Calculated properties

monoclinic BaRb2O2 in C2/m, No. 12, Y incorporated on the Ba sublattice, 1 in 7 by PBEsol -> substitution energy -3.5 eV
SnSiGeSe6 in C2 by PBEsol (remark: doubtful) -> hole mass (harmonic mean over directions) 0.734 m_e
monoclinic BiY4As2Se in P2/m, No. 10, Ta incorporated on the Y sublattice (next to 3 As, 2 Bi and 1 Se), 1 in 16 by rev-vdW-DF2 -> density of states within about 0.4 eV of the Fermi level 0.317 states/eV per atom
tetragonal Al2Ga2InP5 in I-4m2, No. 119, (100) slab, 3.9 Å film by r²SCAN+D3(BJ) -> calculated band gap 2.0 eV
Ti3CN2 in Cmcm, (001) surface, 8.5 Å film by HSE06 -> work function 3.0 eV
Ba3Au2Ge4 in C2/m, (001) surface, 9.0 Å film by HSE06 (remark: doubtful: it includes the strain energy of another functional's geometry) -> surface energy 0.7 J/m2
rhombohedral PdCoGe4 in R-3m, No. 166, Ir incorporated on the Co sublattice, 1 in 4 by HSE06 -> density of states within about 0.4 eV of the Fermi level 0.254 states/eV per atom
SnPb2P2Se6 in P3 by PET-OMAD-S (machine-learned potential) -> shear modulus (Hill average) 11.47 GPa, Young's modulus (Hill average) 31.18 GPa, highest zone-centre vibration of the computed cell 353.2 cm⁻¹, energy of mixing from Sn3P2Se6 and Pb3P2Se6 in the P-3 structure 2.409 meV/atom, Poisson's ratio (Hill average) 0.359, longitudinal speed of sound in a polycrystal 2.969 km/s
orthorhombic NbTaGe in Pnma, No. 62, (001) slab, 12.7 Å film by HSE06 -> calculated band gap 0.0 eV
trigonal Ga4Zr8CN3 in P-3m1, No. 164, neutral Zr monovacancy (site 3 of 4), 48-atom cell, from the pure elements by PBEsol -> defect formation energy 3.8 eV
KTe3O6F in R-3, neutral K vacancy, 44-atom cell by PBEsol (remark: doubtful) -> net spin moment of the cell 0.418 μB, largest spin moment on one atom 0.013 μB
L21 AlRu2Nb by WC -> density of states within about 0.4 eV of the Fermi level 0.118 states/eV per atom
IrRh2Al8 in P1, neutral N interstitial, 33-atom cell, from the pure elements by r²SCAN+SOC (remark: doubtful: it includes the strain energy of another functional's geometry) -> defect formation energy -0.1 eV
monoclinic TiSi3C4 in Cm, No. 8, (010) slab, 7.8 Å film by HSE06 -> calculated smallest direct gap 1.872 eV
cubic GaCoFeCr in F-43m, No. 216, (110) slab, 6.0 Å film by PBEsol+DMFT -> largest lasting moment of a d shell in the paramagnet 2.290 μB, largest instantaneous moment of a d shell 2.967 μB
BaCa2Mg in P4/mmm, (110) surface, 11.1 Å film by WC (remark: doubtful: it includes the strain energy of another functional's geometry) -> surface energy 0.5 J/m2